First-principles data

r2SCAN+rVV10 gives a lone Ru adatom on the Ge-alloyed Cu(111) surface, with Ge in 25% of top-layer sites (remark: functionals disagree on its spin; the added element's arrangement is assumed) a shortest interatomic distance to Ge at the equilibrium adsorption site (lowest in energy) of 2.31 Å, a vertical adatom height in the most favourable adsorption site, referenced to the clean surface's outermost atom of 1.59 Å, a Bader charge in the most favourable adsorption site of -0.05 e and a magnitude of the adatom's Hirshfeld magnetic moment (spin only) at the lowest-energy site of 2.03 μB. DFT (PBEsol) predicts that a single Rh adatom on Rh(111) with Ge in a quarter of its top layer (remark: the added element's arrangement is assumed) has a shortest interatomic distance to Ge at the equilibrium adsorption site (lowest in energy) of 2.30 Å, a vertical adatom height in the most favourable adsorption site, referenced to the clean surface's outermost atom of 1.62 Å, a Bader charge in the most favourable adsorption site of -0.14 e and a magnitude of the adatom's Hirshfeld magnetic moment (spin only) at the lowest-energy site of 0.00 μB.